{"compound": "Mo2Sb3BO12", "space_group": "No. 15", "method": "DFT-r2SCAN", "magnetic moment [μB/atom]": 0.00}
{"compound": "ordered In0.5Al0.5S", "space_group": "No. 15", "method": "r2SCAN+rVV10", "magnetic moment [μB/atom]": 0.00}
{"compound": "K2Mg3AgSb3", "space_group": "P-62m", "method": "DFT-r2SCAN", "magnetic moment [μB/atom]": 0.00}
{"compound": "BaPtGe2", "space_group": "No. 63", "method": "DFT-r2SCAN", "magnetic moment [μB/atom]": 0.00}
{"compound": "CaMg3SiN4", "space_group": "No. 88", "method": "DFT-r2SCAN", "magnetic moment [μB/atom]": 0.00}
{"compound": "GaBr3", "space_group": "No. 14", "method": "HSE06+D3", "magnetic moment [μB/atom]": 0.00}
{"compound": "NiSi3P4", "space_group": "No. 121", "method": "r2SCAN+rVV10", "magnetic moment [μB/atom]": 0.00}
{"compound": "Rh3PtGaSi3", "space_group": "R3", "method": "DFT-PBE", "magnetic moment [μB/atom]": 0.00}
{"compound": "BaSm2O4", "space_group": "Pnma", "method": "DFT-r2SCAN", "remark": "4f moments left out", "magnetic moment [μB/atom]": 0.00}
{"compound": "GeAs2Te4", "space_group": "No. 139", "method": "DFT-r2SCAN", "magnetic moment [μB/atom]": 0.00}
{"compound": "Rh2AgH2", "space_group": "I4/mmm", "method": "DFT-r2SCAN", "remark": "the magnetic order is undecided", "magnetic moment [μB/atom]": 0.21}
{"compound": "TiVRe2", "space_group": "No. 225", "method": "DFT-r2SCAN", "magnetic moment [μB/atom]": 0.00}